Computed values

a-InGaZnO4 obtained at a quenching rate of 270 K ps⁻¹, metal with a share of the trapped electrons at interstitial H (charge -1; with two electrons trapped on metals) by r2SCAN meta-GGA (remark: such values missed their lab check, which had only other elements; a learned potential made the glass; some sites may ionize in a larger cell; some sites aren't minima in HSE06; some sites include a lasting rearrangement of the glass; most sites are probably less stable than at charge +1) => size of the quadrupole coupling C_Q of ¹¹⁵In (mean over 35 sites where that is In) 303 MHz, size of the quadrupole coupling C_Q of ¹¹⁵In (lowest of 35 sites where that is In) 111 MHz, size of the quadrupole coupling C_Q of ¹¹⁵In (highest of 35 sites where that is In) 540 MHz, scatter (1σ) of the size of the quadrupole coupling C_Q of ¹¹⁵In (over 35 sites where that is In) 85 MHz, size of the quadrupole coupling C_Q of ¹¹⁵In (mean over the 15 sites where it's bonded to 3 O) 341 MHz, size of the quadrupole coupling C_Q of ¹¹⁵In (mean over the 15 sites where it's bonded to 4 O) 276 MHz